{"formula": "aluminium nitride", "sg": "No. 216", "case": "in tension along [110], other stresses relaxed", "xc": "r2SCAN", "Al-N bond length (most elongated bond of this type) under a tensile strain of 12.5% [Å]": 1.970, "Al-N bond length (most elongated bond of this type) under a tensile strain of 15% [Å]": 1.985, "Al-N bond length (most elongated bond of this type) under a tensile strain of 17.5% [Å]": 1.994, "Al-N bond length (most elongated bond of this type) under a tensile strain of 18.6% [Å]": 1.998, "Al-N bond length (most elongated bond of this type) under a tensile strain of 20% [Å]": 2.000}